Computed values

When the aqueous cleavage of the Si-Si bond of SiH(OSiH3)2-SiH3 (a cluster model of silicon's native oxide) by OH⁻ with N(CH3)4⁺ (3 further explicit waters, etchant at 1 mol/L, its parts already together, associative path) is calculated with B3LYP-D4/C-PCM (remark: this method missed its lab check), the Gibbs free energy increase at 25 °C between the two points that define the ωB97M-V barrier is 37.4 kJ/mol.
We ran B3LYP-D4/C-PCM on N(CH3)4⁺-assisted Ge–Si cleavage by aqueous OH⁻ in the GeH(OH)2-SiH3 model of SiGe (3 further explicit waters, etchant at 1 mol/L, its parts already together, associative path) (remark: this method missed its lab check; ωB97M-V's barriers for Ge and SiGe are far above those from measured etch rates) and found that its Gibbs free energy increase at 25 °C between the two points that define the ωB97M-V barrier is 77.8 kJ/mol.
We ran B3LYP-D4/C-PCM on H3O⁺-assisted cleavage of the Si–Ge bond by HF in water for the SiH2(OH)-GeH3 cluster model of SiGe (3 further explicit waters, etchant at 1 mol/L, its parts already together, associative path) (remark: this method missed its lab check; ωB97M-V's barriers for Ge and SiGe are far above those from measured etch rates) and found that its Gibbs free energy increase at 25 °C between the two points that define the ωB97M-V barrier is 100.8 kJ/mol.
When Si–O bond cleavage by aqueous OH⁻ in the low-k organosilicate cluster model Si(CH3)(OH)2-OSiH3 (4 further explicit waters, etchant at 1 mol/L, associative path) is calculated with B3LYP-D4/C-PCM (remark: this method missed its lab check), the Gibbs free energy increase at 25 °C between the two points that define the ωB97M-V barrier is 78.3 kJ/mol.
We ran B3LYP-D4/C-PCM on Si–Si bond cleavage in the silicon cluster model Si(SiH3)3-SiH3 by HF2⁻ in the presence of NH4⁺ in aqueous solution (3 further explicit waters, etchant at 1 mol/L, its parts already together, direct path with no adduct) (remark: this method missed its lab check) and found that its Gibbs free energy increase at 25 °C between the two points that define the ωB97M-V barrier is 162.6 kJ/mol.
We ran B3LYP-D4/C-PCM on the aqueous cleavage of the Si-O bond of Si((CH2)3NH2)(OH)2-OSiH3 (a cluster model of a low-k film or a silane's monolayer) by acid hydrolysis with H3O⁺ (3 further explicit waters, etchant at 1 mol/L, associative path) (remark: this method missed its lab check) and found that its Gibbs free energy increase at 25 °C between the two points that define the ωB97M-V barrier is 108.0 kJ/mol.
When acidic Ge–O hydrolysis (cluster: Ge(OH)3-OGe(OH)3, model for: GeO2, etchant: aq. H3O⁺) (4 further explicit waters, etchant at 1 mol/L, associative path) is calculated with B3LYP-D4/C-PCM (remark: this method missed its lab check; probably too high, as the hydronium must stay beside the bond), the Gibbs free energy increase at 25 °C between the two points that define the ωB97M-V barrier is 33.8 kJ/mol.
We ran B3LYP-D4/C-PCM on the cleavage of the Si–Si bond in the Si cluster model Si(SiH3)(OH)2-SiH3 by aqueous HF2⁻ (2 further explicit waters, etchant at 1 mol/L, associative path) (remark: this method missed its lab check) and found that its Gibbs free energy increase at 25 °C between the two points that define the ωB97M-V barrier is 73.0 kJ/mol.
We ran B3LYP-D4/C-PCM on cleavage of the In-O bond of an In(OH)2(H2O)-OGa(OH)2(H2O) model cluster (oxide of In, Ga, Zn or Sn, e.g. IGZO, ITO) by H3PO4 in water (3 further explicit waters, etchant at 1 mol/L, a path on which the metal first binds the new group) (remark: this method missed its lab check; the metal has fewer neighbors than in many solids, so may react far more easily than its film; the metal may hold too few waters; ωB97M-V's barriers on metals are below measured ones; forms with a further bridge, which can be much lower, were left out) and found that its Gibbs free energy increase at 25 °C between the two points that define the ωB97M-V barrier is 51.9 kJ/mol.
We ran B3LYP-D4/C-PCM on the aqueous oxidation of the Si-Si bond of SiH3-SiH3 (a cluster model of silicon) by HO2⁻ (1 further explicit water, etchant at 1 mol/L, multistep oxidation) (remark: this method missed its lab check; with so few waters the barrier may be far off) and found that its Gibbs free energy increase at 25 °C between the two points that define the ωB97M-V barrier is 44.5 kJ/mol.
When the wet-etch step in which liquid water breaks the Si-H bond of the silicon model cluster Si(SiH3)3-H (4 further explicit waters, in pure water, associative path) is calculated with B3LYP-D4/C-PCM (remark: this method missed its lab check), the Gibbs free energy increase at 25 °C between the two points that define the ωB97M-V barrier is 145.4 kJ/mol.
We ran B3LYP-D4/C-PCM on Si–H bond cleavage in the silicon cluster model SiH(SiH3)(OH)-H by HF2⁻ in aqueous solution (3 further explicit waters, etchant at 1 mol/L, associative path) (remark: this method missed its lab check) and found that its Gibbs free energy increase at 25 °C between the two points that define the ωB97M-V barrier is 61.5 kJ/mol.
When aqueous H2O2 oxidation, with HCl participating, of the Si–Ge bond in a cluster mimicking SiGe (Si(GeH3)2(OH)-GeH3) (3 further explicit waters, etchant at 1 mol/L, its parts already together, multistep oxidation) is calculated with B3LYP-D4/C-PCM (remark: this method missed its lab check; a structure keeps a stray imaginary mode; ωB97M-V's barriers for Ge and SiGe are far above those from measured etch rates), the Gibbs free energy increase at 25 °C between the two points that define the ωB97M-V barrier is 95.2 kJ/mol.
We ran B3LYP-D4/C-PCM on the breaking of the Si-O bond in a cluster model of SiO2, SiF3-OSi(OH)3, on reaction with HF in the aqueous phase (6 further explicit waters, etchant at 1 mol/L, associative path) (remark: this method missed its lab check) and found that its Gibbs free energy increase at 25 °C between the two points that define the ωB97M-V barrier is 18.1 kJ/mol.
When H2O2-induced Sn–N bond breaking without O–O dissociation at an oxidized tin nitride surface in water (cluster model: SnF3-NHSn(OH)3) (3 further explicit waters, etchant at 1 mol/L, a path on which the metal first binds the new group) is calculated with B3LYP-D4/C-PCM (remark: this method missed its lab check; the metal has fewer neighbors than in many solids, so may react far more easily than its film; the metal may hold too few waters; ωB97M-V's barriers on metals are below measured ones; forms with a further bridge, which can be much lower, were left out), the Gibbs free energy increase at 25 °C between the two points that define the ωB97M-V barrier is 82.4 kJ/mol.
We ran B3LYP-D4/C-PCM on the aqueous cleavage of the Si-O bond of Si(OH)F2-OH by HO2⁻ (keeping its O-O bond) (3 further explicit waters, etchant at 1 mol/L, associative path) (remark: this method missed its lab check) and found that its Gibbs free energy increase at 25 °C between the two points that define the ωB97M-V barrier is 76.6 kJ/mol.